## Sc2NiAl (space group Pmm2)
r2SCAN results
wavelength (dip in reflectance): 630 nm
reflectance (dip in reflectance): 45 %

## SrCa2Sc6O12 (space group P-3)
r2SCAN results
electrons per atom (filled shells, Sc 3d): 1.2
band centre from the valence band top (filled shells, Sc 3d): -2.25 eV
electrons per atom (filled shells, O 2p): 5.1
band centre from the valence band top (filled shells, O 2p): -1.71 eV

## SnBr2 (space group P63/m)
r²SCAN+rVV10 shifted to the HSE06 gap results
refractive index at long wavelengths: 2.35
electronic permittivity: 5.50
refractive index at 589 nm: 2.49
birefringence at long wavelengths: 0.107
birefringence at 589 nm: 0.126
Abbe number: 12

## CsAuI4O12 (space group P-1)
r2SCAN results
energy of formation: -0.46 eV/atom

## ScV3B8 (space group P6/mmm)
r2SCAN results
remark: metallic, and in good metals electrons carry most of the heat
electronic thermal conductivity by Wiedemann Franz at 300 K: 59 W/(m K)
bulk over shear modulus: 1.05
longitudinal sound speed: 11.2 km/s
transverse sound speed: 7.28 km/s
mean sound speed: 7.99 km/s
Debye temperature: 1177 K
minimum lattice thermal conductivity: 3.5 W/(m K)

## V5S8 (space group C2/m)
r2SCAN results
electron density of states mass: 7.2 m_e
effective density of conduction states at 300 K: 4.9e+20 per cm³
distance to the next conduction band of its spin: 0.00 eV
hole mass: 1.2 m_e
hole density of states mass: 1.8 m_e
effective density of valence states at 300 K: 6.1e+19 per cm³

## hexagonal Fe3InSn5 (space group P6/mmm)
r2SCAN results
resistivity times mean free path along worst axis: 25.4 ×10⁻¹⁶ Ω m²
spin polarisation of current: 75 %

## orthorhombic CaCuSn2 (space group Cmcm)
r2SCAN results
interband ε2 (3 eV): 17
interband ε2 (5 eV): 6.1